- a-SiO₂ with a surface OH coverage of 4.1 per nm², reaction O-H* + HfCp2Me2 → O-Hf(C5H5)2Me* + CH4 (HfCp2Me2 = bis(cyclopentadienyl)dimethylhafnium) at a full inhibitor layer of acetic acid (bound by AcOH + OH* → C2H3O2* + H2O; 3.4 per nm²), less one molecule per cell,, 1.45 nm² supercell: r2SCAN+rVV10 (remark: one patch of a glass that a learned potential made; the slab has a lower form) Bader net atomic charge of the reacting O at the saddle point -1.54 e, Bader net atomic charge of the reacting H at the saddle point 0.44 e, Bader net atomic charge of the reacting Hf at the saddle point 2.21 e, Bader net atomic charge of the reacting C at the saddle point -0.50 e